Relaxed structures from a DFT study of Nb on Mo's site beside F on S's site in free-standing monolayer 2H-MoS2

They can include metastable forms and reference structures, such as a clean host or a free molecule. Learned potentials proposed many of the starting structures, and made any amorphous part.

A slab (FMo35NbS71, charge -2), relaxed in r2SCAN+rVV10:
108
Lattice="19.0338 0 0 -9.5169 16.4837 0 0 0 19" pbc="T T F"
S 3.223 1.813 7.894
S -0.005 1.858 7.949
S 4.78 4.591 7.95
S 1.606 4.68 7.859
S 6.37 1.821 7.969
S 9.524 1.829 8.001
S 12.687 1.83 8.009
S 15.867 1.843 8.014
S -1.606 4.538 8.003
S 7.949 4.579 7.992
S 11.116 4.579 8.02
S 14.283 4.575 8.028
S -3.172 7.303 8.024
S 6.358 7.339 7.986
S 9.53 7.329 8.016
S 12.697 7.322 8.03
S -0.014 7.354 7.965
S 3.185 7.367 7.953
S -4.758 10.066 8.026
S -1.597 10.08 8.004
S 1.58 10.093 7.983
S 4.76 10.088 7.99
S 7.938 10.08 8.012
S 11.108 10.074 8.028
S -6.349 12.816 8.024
S -3.178 12.817 8.011
S -0.007 12.823 7.999
S 3.166 12.826 7.996
S 6.339 12.818 8.004
S 9.519 12.822 8.026
S -7.944 15.55 7.994
S -4.757 15.556 7.991
S -1.583 15.56 7.996
S 1.58 15.566 7.999
S 4.745 15.566 7.998
S 7.916 15.551 7.998
Mo 1.635 2.846 9.317
Mo 3.169 0.012 9.525
Mo 6.347 0 9.54
Mo 4.766 2.74 9.487
Mo 7.93 2.744 9.546
Mo 0.031 5.502 9.485
Mo 3.174 5.523 9.479
Mo 6.349 5.498 9.526
Mo 1.587 8.253 9.521
Mo 4.758 8.251 9.535
Mo 3.167 10.993 9.546
Mo 15.837 -0.001 9.557
Nb 19.01 0.031 9.586
Mo -1.56 2.702 9.562
Mo 11.101 2.74 9.566
Mo 14.264 2.742 9.572
Mo -3.157 5.468 9.583
Mo 9.521 5.493 9.564
Mo 12.698 5.489 9.583
Mo -4.748 8.233 9.582
Mo -1.58 8.246 9.554
Mo 7.932 8.244 9.56
Mo 11.108 8.242 9.58
Mo -6.34 10.987 9.582
Mo -3.17 10.991 9.572
Mo -0.003 10.992 9.552
Mo 6.336 10.988 9.558
Mo 9.517 10.991 9.577
Mo -4.756 13.74 9.566
Mo -1.589 13.735 9.558
Mo 1.579 13.735 9.554
Mo 4.747 13.734 9.556
Mo 7.914 13.721 9.57
Mo 11.102 13.735 9.581
Mo -0.004 16.48 9.555
Mo 3.161 16.477 9.559
F -0.361 1.605 10.98
S 3.068 1.883 10.996
S 1.581 4.529 11.011
S 4.737 4.572 11.044
S 6.317 1.837 11.087
S 9.504 1.827 11.112
S 12.68 1.818 11.124
S 15.867 1.827 11.111
S -1.507 4.549 11.101
S 7.915 4.576 11.1
S 11.099 4.571 11.125
S 14.287 4.565 11.137
S -3.146 7.311 11.124
S 0.02 7.306 11.072
S 3.164 7.319 11.073
S 6.333 7.318 11.095
S 9.51 7.323 11.122
S 12.696 7.322 11.136
S -4.748 10.07 11.133
S -1.576 10.071 11.117
S 1.585 10.065 11.096
S 4.747 10.068 11.103
S 7.921 10.072 11.12
S 11.103 10.075 11.135
S -6.338 12.828 11.131
S -3.171 12.828 11.123
S -0.002 12.819 11.111
S 3.163 12.817 11.109
S 6.326 12.811 11.119
S 9.509 12.826 11.13
S 7.88 15.544 11.141
S -7.908 15.594 11.139
S -4.769 15.594 11.095
S -1.596 15.572 11.108
S 1.576 15.563 11.113
S 4.744 15.564 11.115

A slab (FMo35NbS71, charge -2, net moment 2 μB), relaxed in r2SCAN+rVV10:
108
Lattice="19.0338 0 0 -9.5169 16.4837 0 0 0 19" pbc="T T F"
S 3.22 1.814 7.911
S 15.812 1.814 7.908
S -0.001 1.874 7.923
S -1.604 4.632 7.89
S 1.605 4.63 7.892
S 0 7.353 7.946
S 6.364 1.823 7.966
S 9.516 1.826 7.979
S 12.669 1.822 7.965
S 4.769 4.581 7.961
S 7.935 4.577 7.979
S 11.098 4.577 7.978
S 14.265 4.581 7.96
S -3.18 7.346 7.957
S 3.18 7.345 7.958
S 6.348 7.331 7.98
S 9.517 7.329 7.987
S 12.686 7.331 7.979
S -4.758 10.079 7.982
S -1.587 10.087 7.971
S 1.587 10.086 7.971
S 4.758 10.079 7.982
S 7.931 10.077 7.991
S 11.102 10.077 7.991
S -6.34 12.816 7.986
S -3.168 12.82 7.98
S 0 12.822 7.978
S 3.169 12.819 7.98
S 6.341 12.816 7.986
S 9.517 12.821 7.997
S -7.928 15.55 7.965
S -4.746 15.557 7.972
S -1.58 15.561 7.976
S 1.58 15.561 7.976
S 4.747 15.557 7.972
S 7.928 15.55 7.965
Mo 1.644 2.79 9.387
Mo 17.387 2.79 9.385
Mo 3.186 -0.001 9.517
Mo 15.849 0 9.517
Mo 4.767 2.735 9.502
Mo 7.933 2.743 9.532
Mo 11.101 2.743 9.532
Mo 14.266 2.735 9.501
Mo -3.167 5.505 9.495
Mo 0 5.503 9.472
Mo 3.167 5.505 9.496
Mo 6.344 5.493 9.526
Mo 9.517 5.493 9.537
Mo 12.689 5.493 9.525
Mo -4.755 8.244 9.53
Mo 4.756 8.244 9.53
Mo 7.929 8.243 9.541
Mo 11.105 8.243 9.541
Mo -1.585 8.251 9.514
Mo 1.585 8.25 9.514
Mo -6.338 10.988 9.542
Mo -3.167 10.991 9.535
Mo 0 10.991 9.531
Mo 3.168 10.991 9.535
Mo 6.338 10.988 9.542
Mo 9.517 10.99 9.548
Mo -7.921 13.728 9.545
Mo -4.749 13.733 9.536
Mo -1.583 13.734 9.535
Mo 1.584 13.734 9.535
Mo 4.749 13.733 9.536
Mo 7.921 13.729 9.545
Mo -3.163 16.478 9.528
Mo 0 16.478 9.534
Mo 3.163 16.478 9.527
Nb 0.001 0.027 9.552
F 0.006 1.616 10.895
S 3.122 1.845 11.033
S 15.911 1.846 11.032
S -1.56 4.542 11.02
S 1.56 4.542 11.021
S 6.335 1.829 11.08
S 9.517 1.828 11.089
S 12.699 1.829 11.079
S 4.741 4.57 11.058
S 7.925 4.576 11.087
S 11.109 4.576 11.087
S 14.293 4.57 11.057
S -3.16 7.317 11.071
S 0 7.31 11.052
S 3.16 7.317 11.072
S 6.337 7.32 11.088
S 9.517 7.324 11.094
S 12.697 7.32 11.087
S -4.75 10.069 11.092
S -1.582 10.068 11.084
S 1.582 10.067 11.084
S 4.75 10.069 11.092
S 7.927 10.073 11.099
S 11.107 10.073 11.099
S -6.333 12.819 11.097
S -3.167 12.819 11.093
S 0 12.817 11.091
S 3.167 12.82 11.094
S 6.334 12.819 11.097
S 9.517 12.827 11.098
S -7.898 15.567 11.11
S -4.755 15.574 11.081
S -1.586 15.566 11.09
S 1.586 15.566 11.09
S 4.755 15.574 11.081
S 7.899 15.568 11.11

A slab (FMo35NbS71), relaxed in HSE06:
108
Lattice="18.902 0 0 -9.451 16.3696 0 0 0 19" pbc="T T F"
S -0.004 1.852 7.906
S -7.86 15.432 7.939
S 7.857 15.431 7.939
S 3.156 1.84 7.961
S 6.301 1.825 7.987
S 9.449 1.823 7.991
S 12.595 1.825 7.986
S 15.739 1.841 7.961
S -1.603 4.542 7.955
S 1.599 4.541 7.955
S 4.732 4.554 7.988
S 7.877 4.552 7.995
S 11.022 4.552 7.996
S 14.167 4.554 7.989
S -3.157 7.274 7.986
S -0.002 7.269 7.975
S 3.154 7.274 7.985
S 6.302 7.277 7.995
S 9.45 7.277 7.999
S 12.597 7.277 7.996
S -4.727 9.999 7.99
S -1.577 9.998 7.984
S 1.574 9.999 7.984
S 4.723 9.999 7.99
S 7.875 10.001 7.995
S 11.025 10.002 7.995
S -6.299 12.722 7.985
S -3.151 12.728 7.984
S -0.002 12.728 7.984
S 3.147 12.727 7.984
S 6.296 12.721 7.984
S 9.449 12.725 7.991
S -4.719 15.459 7.975
S -1.574 15.46 7.983
S 1.57 15.459 7.983
S 4.714 15.459 7.974
Nb -0.003 0.006 9.483
Mo 3.151 0.017 9.506
Mo 6.301 0.001 9.528
Mo 9.449 -0.001 9.533
Mo 12.597 0.001 9.528
Mo 15.746 0.016 9.506
Mo -1.579 2.735 9.477
Mo 1.572 2.735 9.477
Mo 4.719 2.733 9.532
Mo 7.873 2.731 9.539
Mo 11.025 2.731 9.539
Mo 14.177 2.733 9.532
Mo -0.002 5.43 9.505
Mo -3.15 5.455 9.533
Mo 3.147 5.454 9.532
Mo 6.3 5.459 9.543
Mo 9.449 5.458 9.546
Mo 12.599 5.459 9.543
Mo -4.725 8.182 9.54
Mo -1.576 8.175 9.529
Mo 1.573 8.175 9.528
Mo 4.722 8.182 9.539
Mo 7.874 8.186 9.545
Mo 11.025 8.186 9.546
Mo -6.298 10.91 9.539
Mo -3.15 10.909 9.534
Mo -0.002 10.907 9.531
Mo 3.146 10.909 9.534
Mo 6.294 10.91 9.539
Mo 9.45 10.912 9.542
Mo -7.871 13.635 9.53
Mo -4.727 13.641 9.528
Mo -1.577 13.639 9.531
Mo 1.573 13.639 9.53
Mo 4.723 13.641 9.528
Mo 7.867 13.634 9.53
F -0.005 1.839 10.704
S 3.114 1.824 11.051
S 6.292 1.818 11.08
S 9.448 1.817 11.084
S 12.605 1.817 11.08
S 15.782 1.823 11.051
S -1.564 4.515 11.056
S 1.56 4.514 11.056
S 4.719 4.547 11.084
S 7.873 4.546 11.091
S 11.025 4.546 11.091
S 14.179 4.547 11.085
S -0.001 7.246 11.065
S -3.146 7.27 11.083
S 3.142 7.269 11.082
S 6.296 7.276 11.091
S 9.449 7.277 11.094
S 12.602 7.277 11.092
S -4.722 10.003 11.086
S -1.574 9.995 11.078
S 1.57 9.994 11.078
S 4.718 10.002 11.086
S 7.872 10.007 11.09
S 11.027 10.008 11.09
S -6.299 12.734 11.081
S -3.153 12.733 11.078
S -0.002 12.728 11.077
S 3.149 12.732 11.078
S 6.295 12.733 11.081
S 9.449 12.74 11.079
S -7.865 15.474 11.077
S -4.736 15.471 11.066
S -1.579 15.459 11.078
S 1.575 15.459 11.078
S 4.732 15.47 11.066
S 7.86 15.473 11.077

A slab (FMo35NbS71, charge -1, net moment 1 μB), relaxed in HSE06:
108
Lattice="18.902 0 0 -9.451 16.3696 0 0 0 19" pbc="T T F"
S 3.22 1.794 7.898
S 0 1.856 7.947
S 1.581 4.621 7.89
S 6.328 1.809 7.972
S 9.458 1.816 7.994
S 12.597 1.82 7.998
S 15.741 1.833 7.99
S -1.608 4.525 7.989
S 7.887 4.549 7.989
S 4.74 4.557 7.961
S 11.029 4.55 8.006
S 14.17 4.552 8.01
S -3.157 7.268 8.012
S -0.015 7.28 7.985
S 3.154 7.305 7.966
S 6.307 7.286 7.988
S 9.455 7.28 8.007
S 12.601 7.277 8.016
S -4.727 9.998 8.016
S -1.582 10 8.004
S 1.568 10.008 7.99
S 4.724 10.011 7.992
S 7.878 10.009 8.006
S 11.027 10.005 8.016
S -6.303 12.723 8.011
S -3.152 12.722 8.004
S -0.005 12.726 7.998
S 3.144 12.73 7.994
S 6.295 12.727 7.998
S 9.45 12.731 8.016
S -7.879 15.437 7.975
S -4.717 15.443 7.987
S -1.57 15.449 7.991
S 7.859 15.439 7.977
S 1.57 15.454 7.993
S 4.711 15.456 7.989
Mo 1.664 2.779 9.359
Mo 3.157 0.006 9.514
Mo 15.731 0.008 9.532
Nb 18.886 0.022 9.542
Mo 4.739 2.722 9.494
Mo 7.879 2.726 9.534
Mo 11.024 2.727 9.547
Mo 14.168 2.728 9.549
Mo 17.312 2.715 9.525
Mo -0.007 5.442 9.509
Mo 3.149 5.476 9.489
Mo 6.303 5.459 9.523
Mo 9.45 5.457 9.548
Mo -1.577 8.18 9.549
Mo 1.574 8.183 9.527
Mo 4.722 8.189 9.532
Mo 7.873 8.187 9.548
Mo -0.003 10.908 9.546
Mo 3.144 10.911 9.54
Mo 6.292 10.912 9.548
Mo -4.723 13.637 9.549
Mo -1.575 13.636 9.546
Mo 1.57 13.637 9.543
Mo 4.717 13.638 9.542
Mo -3.143 16.366 9.53
Mo -0.001 16.365 9.541
Mo 3.14 16.365 9.541
Mo 15.752 5.448 9.559
Mo 12.599 5.457 9.56
Mo 11.025 8.185 9.562
Mo 14.177 8.18 9.564
Mo -6.298 10.91 9.563
Mo -3.149 10.908 9.558
Mo 9.448 10.914 9.56
Mo -7.873 13.637 9.558
Mo 7.861 13.631 9.552
F -0.26 1.707 10.84
S 3.107 1.84 11.015
S 1.578 4.496 11.011
S 4.71 4.543 11.043
S 6.289 1.822 11.07
S 9.444 1.815 11.088
S 12.594 1.812 11.093
S 15.75 1.816 11.081
S -1.549 4.517 11.079
S 7.864 4.545 11.082
S 11.019 4.543 11.099
S 14.175 4.541 11.105
S -3.143 7.267 11.105
S 0.008 7.25 11.072
S 3.145 7.263 11.068
S 6.29 7.269 11.081
S 9.443 7.273 11.1
S 12.599 7.273 11.11
S -4.722 10.001 11.11
S -1.57 9.996 11.1
S 1.573 9.992 11.086
S 4.716 9.998 11.089
S 7.866 10.003 11.099
S 11.023 10.005 11.109
S -6.297 12.735 11.105
S -3.149 12.733 11.1
S -0.001 12.727 11.093
S 3.144 12.728 11.09
S 6.286 12.727 11.096
S 9.445 12.739 11.101
S -7.856 15.479 11.105
S -4.729 15.474 11.076
S -1.579 15.46 11.088
S 1.57 15.456 11.09
S 4.717 15.461 11.085
S 7.836 15.455 11.109

A slab (FMo35NbS71, charge -1, net moment 1 μB), relaxed in HSE06:
108
Lattice="18.902 0 0 -9.451 16.3696 0 0 0 19" pbc="T T F"
S 15.675 1.795 7.897
S -0.006 1.86 7.946
S -1.585 4.625 7.889
S 3.157 1.836 7.988
S 6.302 1.823 7.996
S 9.44 1.818 7.993
S 12.569 1.811 7.971
S 1.604 4.528 7.988
S 4.728 4.555 8.009
S 7.87 4.553 8.005
S 11.012 4.552 7.988
S 14.158 4.559 7.961
S -3.158 7.308 7.965
S 0.012 7.282 7.986
S 3.154 7.272 8.012
S 6.298 7.28 8.016
S 9.443 7.283 8.007
S 12.591 7.289 7.988
S -4.728 10.014 7.992
S -1.571 10.011 7.99
S 1.579 10.003 8.005
S 4.724 10.001 8.017
S 7.872 10.008 8.017
S 11.02 10.012 8.006
S -6.3 12.73 7.998
S -3.148 12.732 7.993
S 0.001 12.728 7.998
S 3.148 12.724 8.005
S 6.299 12.726 8.012
S 9.448 12.734 8.016
S -7.864 15.443 7.976
S 4.712 15.445 7.987
S 7.875 15.441 7.975
S -4.715 15.459 7.987
S -1.573 15.457 7.992
S 1.566 15.451 7.992
Mo 17.23 2.781 9.357
Nb 0.011 0.027 9.542
Mo 3.167 0.011 9.53
Mo 6.307 -0.001 9.539
Mo 12.59 -0.001 9.531
Mo 15.741 0.009 9.514
Mo 1.586 2.718 9.524
Mo 4.73 2.731 9.547
Mo 7.874 2.729 9.546
Mo 11.018 2.729 9.533
Mo 14.158 2.723 9.494
Mo 0.005 5.443 9.509
Mo -3.152 5.48 9.488
Mo 9.448 5.46 9.548
Mo 12.596 5.462 9.523
Mo -4.726 8.192 9.532
Mo -1.578 8.186 9.527
Mo 1.574 8.183 9.549
Mo 11.025 8.19 9.548
Mo -6.296 10.915 9.548
Mo -3.148 10.914 9.54
Mo -0.001 10.911 9.547
Mo -4.721 13.641 9.541
Mo -1.574 13.64 9.543
Mo 1.571 13.639 9.547
Mo -0.003 16.367 9.541
Mo 3.146 5.451 9.558
Mo 6.3 5.459 9.559
Mo 4.722 8.183 9.564
Mo 7.873 8.188 9.562
Mo 3.145 10.911 9.559
Mo 6.295 10.913 9.564
Mo 9.45 10.916 9.561
Mo -7.865 13.634 9.552
Mo 4.719 13.639 9.55
Mo 7.87 13.64 9.558
F 0.256 1.713 10.84
S 15.79 1.841 11.015
S -1.581 4.497 11.009
S 14.188 4.545 11.042
S 3.149 1.819 11.079
S 6.303 1.815 11.091
S 9.453 1.818 11.088
S 12.608 1.824 11.07
S 1.546 4.52 11.079
S 4.724 4.543 11.103
S 7.879 4.545 11.099
S 11.034 4.548 11.082
S -3.149 7.266 11.068
S -0.011 7.253 11.072
S 3.139 7.27 11.105
S 6.3 7.276 11.11
S 9.456 7.276 11.099
S 12.608 7.272 11.081
S -4.72 10.001 11.089
S -1.577 9.995 11.086
S 1.566 9.999 11.101
S 4.719 10.004 11.111
S 7.876 10.008 11.11
S 11.032 10.006 11.099
S -6.29 12.731 11.096
S -3.149 12.731 11.089
S -0.003 12.73 11.094
S 3.145 12.736 11.101
S 6.293 12.739 11.106
S 9.454 12.742 11.101
S -7.84 15.459 11.108
S -4.721 15.465 11.084
S -1.574 15.459 11.089
S 1.574 15.463 11.088
S 4.725 15.476 11.077
S 7.852 15.483 11.105

A slab (FMo35NbS71, charge -2), relaxed in HSE06:
108
Lattice="18.902 0 0 -9.451 16.3696 0 0 0 19" pbc="T T F"
S 3.22 1.79 7.889
S 1.587 4.662 7.863
S -0.01 1.849 7.961
S 6.335 1.806 7.969
S 9.462 1.816 8.004
S 12.602 1.819 8.016
S 15.758 1.829 8.026
S -1.596 4.502 8.019
S 7.897 4.549 7.994
S 11.041 4.549 8.023
S 14.186 4.546 8.036
S 4.749 4.561 7.95
S -3.149 7.254 8.033
S -0.014 7.303 7.975
S 3.163 7.322 7.956
S 6.315 7.292 7.989
S 9.466 7.281 8.02
S 12.611 7.274 8.036
S -4.723 9.997 8.034
S -1.584 10.008 8.013
S 1.57 10.024 7.989
S 4.729 10.02 7.995
S 7.886 10.013 8.018
S 11.033 10.006 8.035
S -6.305 12.728 8.033
S -3.153 12.726 8.018
S -0.005 12.733 8.005
S 3.146 12.738 8.002
S 6.298 12.732 8.011
S 9.455 12.736 8.036
S -7.891 15.444 8.005
S -4.72 15.444 7.995
S 7.867 15.449 8.014
S -1.568 15.45 8
S 1.572 15.458 8.005
S 4.715 15.459 8.007
Mo 1.648 2.819 9.299
Mo 3.156 0.01 9.52
Mo 6.309 0 9.535
Mo 4.742 2.721 9.479
Mo 7.879 2.726 9.539
Mo 0.024 5.467 9.49
Mo 3.154 5.49 9.47
Mo 6.307 5.462 9.519
Mo 1.579 8.198 9.519
Mo 4.727 8.196 9.53
Mo 3.147 10.918 9.544
Nb -0.02 0.041 9.596
Mo 15.724 0 9.562
Mo 11.025 2.724 9.562
Mo 14.166 2.725 9.573
Mo 17.338 2.682 9.575
Mo -3.136 5.435 9.585
Mo 9.456 5.456 9.559
Mo 12.609 5.453 9.581
Mo -4.715 8.178 9.582
Mo -1.568 8.188 9.556
Mo 7.878 8.188 9.556
Mo 11.032 8.185 9.578
Mo -6.293 10.912 9.582
Mo -3.146 10.913 9.572
Mo 0 10.916 9.551
Mo 6.294 10.914 9.556
Mo 9.453 10.915 9.577
Mo -7.874 13.641 9.582
Mo -4.72 13.643 9.564
Mo -1.574 13.64 9.557
Mo 1.57 13.64 9.552
Mo 4.715 13.639 9.556
Mo 7.86 13.625 9.572
Mo -0.001 16.366 9.551
Mo 3.14 16.363 9.557
F -0.397 1.596 10.996
S 3.06 1.873 10.981
S 1.58 4.49 10.992
S 4.706 4.542 11.027
S 6.278 1.826 11.071
S 9.44 1.816 11.098
S 12.59 1.808 11.112
S 15.74 1.812 11.11
S -1.499 4.524 11.097
S 7.861 4.545 11.085
S 11.021 4.541 11.114
S 14.186 4.537 11.129
S -3.125 7.264 11.119
S 0.023 7.258 11.066
S 3.146 7.266 11.06
S 6.29 7.268 11.081
S 9.445 7.272 11.11
S 12.607 7.272 11.127
S -4.714 10.002 11.126
S -1.562 10.001 11.109
S 1.578 9.996 11.087
S 4.716 9.998 11.092
S 7.867 10.001 11.109
S 11.028 10.005 11.126
S -6.291 12.739 11.123
S -3.145 12.739 11.114
S 0 12.73 11.102
S 3.142 12.727 11.099
S 6.283 12.722 11.11
S 9.446 12.738 11.122
S 7.825 15.434 11.137
S -7.843 15.487 11.133
S -4.73 15.486 11.084
S -1.581 15.465 11.096
S 1.566 15.455 11.102
S 4.708 15.455 11.108

A slab (FMo35NbS71, charge +1, net moment 1 μB), relaxed in rev-vdW-DF2:
108
Lattice="19.0201 0 0 -9.5101 16.4719 0 0 0 19" pbc="T T F"
S 0 1.877 7.879
S 3.183 1.856 7.94
S 15.837 1.856 7.94
S -1.611 4.58 7.933
S 1.612 4.58 7.934
S -7.91 15.529 7.93
S 7.91 15.529 7.93
S 6.343 1.84 7.971
S 9.51 1.839 7.976
S 12.677 1.84 7.971
S 4.765 4.587 7.972
S 7.929 4.582 7.981
S 11.091 4.582 7.98
S 14.255 4.587 7.971
S -3.177 7.322 7.969
S 0 7.323 7.956
S 3.177 7.322 7.969
S 6.342 7.323 7.98
S 9.51 7.325 7.986
S 12.678 7.323 7.98
S -4.754 10.064 7.977
S -1.584 10.064 7.968
S 1.584 10.064 7.968
S 4.754 10.064 7.977
S 7.927 10.063 7.982
S 11.093 10.063 7.982
S -6.329 12.798 7.97
S -3.167 12.808 7.97
S 0 12.812 7.969
S 3.167 12.808 7.969
S 6.329 12.798 7.97
S 9.51 12.81 7.98
S -4.741 15.56 7.958
S -1.579 15.559 7.968
S 1.578 15.559 7.968
S 4.741 15.56 7.958
Nb -0.001 0.035 9.483
Mo 3.167 0.015 9.505
Mo 6.347 0.003 9.533
Mo 9.51 0.006 9.54
Mo 12.673 0.003 9.532
Mo 15.853 0.015 9.505
Mo 7.921 2.749 9.545
Mo 11.099 2.749 9.545
Mo -1.585 2.756 9.471
Mo 1.585 2.757 9.472
Mo 4.752 2.757 9.536
Mo 14.268 2.757 9.535
Mo -3.167 5.491 9.535
Mo 0 5.472 9.501
Mo 3.167 5.491 9.536
Mo 6.344 5.494 9.549
Mo 12.676 5.494 9.548
Mo -4.754 8.237 9.545
Mo -1.587 8.229 9.532
Mo 1.587 8.229 9.532
Mo 4.754 8.237 9.545
Mo -3.163 10.978 9.54
Mo 0 10.981 9.536
Mo 3.163 10.978 9.54
Mo 6.34 10.976 9.546
Mo 9.51 10.99 9.549
Mo 12.68 10.976 9.545
Mo -7.903 13.717 9.536
Mo -4.753 13.734 9.533
Mo -1.587 13.727 9.537
Mo 1.587 13.727 9.537
Mo 4.752 13.734 9.533
Mo 7.903 13.717 9.535
Mo 9.51 5.497 9.552
Mo 7.92 8.236 9.553
Mo 11.1 8.236 9.552
F -0.002 1.861 10.719
S 3.13 1.842 11.07
S 6.332 1.831 11.105
S 9.51 1.833 11.111
S 12.689 1.831 11.105
S 15.889 1.842 11.07
S -1.569 4.544 11.074
S 1.569 4.544 11.074
S 4.75 4.579 11.109
S 7.925 4.576 11.119
S 11.095 4.576 11.118
S 14.27 4.579 11.109
S -3.164 7.316 11.107
S 0 7.294 11.088
S 3.164 7.316 11.108
S 6.335 7.322 11.119
S 9.51 7.325 11.121
S 12.685 7.322 11.119
S -4.748 10.067 11.112
S -1.58 10.058 11.105
S 1.58 10.058 11.105
S 4.748 10.067 11.112
S 7.924 10.07 11.117
S 11.096 10.069 11.117
S -6.328 12.812 11.107
S -3.17 12.814 11.104
S 0 12.812 11.104
S 3.17 12.814 11.104
S 6.328 12.812 11.107
S 9.51 12.827 11.101
S -7.915 15.576 11.088
S -4.763 15.574 11.089
S -1.585 15.558 11.105
S 1.585 15.558 11.105
S 4.763 15.574 11.088
S 7.915 15.576 11.088

A slab (FMo35NbS71), relaxed in rev-vdW-DF2:
108
Lattice="19.0201 0 0 -9.5101 16.4719 0 0 0 19" pbc="T T F"
S -0.001 1.866 7.88
S 3.179 1.852 7.94
S 15.841 1.852 7.941
S -1.611 4.576 7.935
S 1.611 4.576 7.934
S -7.909 15.529 7.92
S 7.909 15.529 7.921
S 6.342 1.838 7.97
S 9.51 1.835 7.976
S 12.678 1.838 7.971
S 4.763 4.584 7.971
S 7.928 4.582 7.98
S 11.093 4.582 7.981
S 14.257 4.583 7.972
S -3.176 7.321 7.97
S 0 7.32 7.957
S 3.176 7.321 7.969
S 6.344 7.324 7.98
S 9.51 7.324 7.985
S 12.676 7.324 7.981
S -4.755 10.063 7.975
S -1.586 10.063 7.969
S 1.586 10.063 7.969
S 4.755 10.063 7.975
S 7.925 10.066 7.981
S 11.095 10.065 7.981
S -6.337 12.802 7.968
S -3.169 12.808 7.969
S 0 12.809 7.969
S 3.169 12.808 7.969
S 6.337 12.802 7.969
S 9.51 12.806 7.974
S -4.745 15.555 7.956
S -1.582 15.557 7.968
S 1.582 15.557 7.968
S 4.746 15.556 7.957
Nb 0 0.012 9.482
Mo 3.17 0.015 9.504
Mo 6.341 0.002 9.531
Mo 9.51 0.001 9.539
Mo 12.68 0.002 9.532
Mo 15.85 0.015 9.505
Mo 7.923 2.749 9.544
Mo 11.097 2.749 9.544
Mo -1.58 2.754 9.473
Mo 1.58 2.753 9.472
Mo 4.75 2.751 9.534
Mo 14.27 2.751 9.536
Mo -3.168 5.49 9.536
Mo 0 5.467 9.503
Mo 3.168 5.489 9.535
Mo 6.341 5.494 9.547
Mo 12.679 5.494 9.548
Mo -4.753 8.234 9.545
Mo -1.585 8.228 9.533
Mo 1.585 8.228 9.532
Mo 4.753 8.234 9.545
Mo -6.336 10.98 9.544
Mo -3.168 10.978 9.539
Mo 0 10.977 9.536
Mo 3.168 10.978 9.54
Mo 6.336 10.98 9.545
Mo 9.51 10.983 9.547
Mo -7.919 13.723 9.533
Mo -4.755 13.727 9.532
Mo -1.585 13.726 9.536
Mo 1.585 13.726 9.536
Mo 4.755 13.728 9.533
Mo 7.919 13.723 9.533
Mo 9.51 5.494 9.551
Mo 7.925 8.239 9.551
Mo 11.096 8.239 9.552
F 0 1.852 10.718
S 3.128 1.837 11.069
S 6.331 1.83 11.103
S 9.51 1.829 11.11
S 12.689 1.83 11.104
S 15.892 1.837 11.071
S -1.569 4.541 11.075
S 1.57 4.541 11.074
S 4.749 4.575 11.108
S 7.923 4.576 11.116
S 11.097 4.576 11.117
S 14.27 4.576 11.109
S -3.163 7.316 11.107
S 0 7.292 11.088
S 3.163 7.315 11.106
S 6.337 7.323 11.117
S 9.51 7.324 11.12
S 12.683 7.323 11.117
S -4.75 10.066 11.112
S -1.582 10.058 11.104
S 1.582 10.058 11.104
S 4.75 10.066 11.112
S 7.923 10.072 11.116
S 11.097 10.073 11.116
S -6.337 12.816 11.105
S -3.171 12.814 11.103
S 0 12.809 11.103
S 3.171 12.814 11.104
S 6.338 12.816 11.106
S 9.51 12.823 11.103
S -7.915 15.575 11.095
S -4.767 15.569 11.088
S -1.588 15.557 11.103
S 1.588 15.557 11.104
S 4.767 15.569 11.089
S 7.916 15.575 11.096
